Simulation summary

Q: What does r²SCAN give for the B2 ZnZr(210) surface?
A: The surface energy is 2.0 J/m².

Q: What does r²SCAN give for FeGa [Pmna]?
A: The energy of formation is 0.0 eV per atom.

Task: estimate the r2SCAN+rVV10 result for NaCaSiO3(OH) [P21].
Answer: density 2.83 g/cm³ and cohesive energy 5.40 eV/atom

Task: estimate the r2SCAN+rVV10 result for AgCuZnGeTe4 [I-4].
Answer: energy of formation -0.2 eV per atom

Task: estimate the HSE result for fluorite-type strontium chloride.
Answer: calculated least direct gap 6.83 eV
Experiment gives it a band gap of 7.5 eV.

Q: What does HSE06 fit to orders give for MnAsO4 [P21/c] (transition: Curie)?
A: The Curie-Weiss temperature by the fit to orders in HSE06 is 2 K.

Q: What does r²SCAN give for the ZnNbTi2(110) surface [P4/mmm]?
A: The surface energy is 1.9 J/m².

Task: estimate the r²SCAN result for the (30-31) surface of ω-Zr [P6/mmm].
Answer: surface energy 1.9 J/m²
Experiment gives Zr (α (hcp), P63/mmc) a mean surface energy of 1.9 J/m².

Q: What does derived from diffusion Monte Carlo on cohesion (with LDA's fixed nodes) and from the RPA on formation and cohesion (on r2SCAN's orbitals) give for chalcopyrite NaPN2 [I-42d]?
A: The shortfall of the RPA's cohesive energy is 0.16 eV per atom.

Q: What does the RPA on formation and cohesion (on r2SCAN's orbitals) give for Sr3Si2As4 [C2/c] (remark: from grey As)?
A: The formation energy by the RPA is -0.95 eV per atom.

Task: estimate the LDA result for Pd3NaH2 [Cmmm].
Answer: net moment 0.0 μB per atom

Q: What does r²SCAN give for A15 V3Ir [Pm-3n]?
A: The net moment is 0.0 μB per atom.

Task: estimate the r²SCAN result for the (10-1) surface of CePd2Sn2 [P21/m] (remark: perhaps lowered by a distortion).
Answer: surface energy 1.0 J/m²

Q: What does r2SCAN+rVV10 give for In3AgAs2Te2 [P-4m2]?
A: The shear modulus is 19 GPa and the Young's modulus is 50 GPa.

Q: What does G₀W₀@r2SCAN (with r2SCAN's spin-orbit coupling added) give for Y4Al2O9 [P21/c]?
A: The calculated least direct gap by G0W0 with spin-orbit coupling is 6.86 eV and the calculated excess of the least direct gap over the band gap by G0W0 with spin-orbit coupling is 0.02 eV.

Task: estimate the r²SCAN result for BeZnTe2 [P-4m2].
Answer: energy of formation -0.5 eV per atom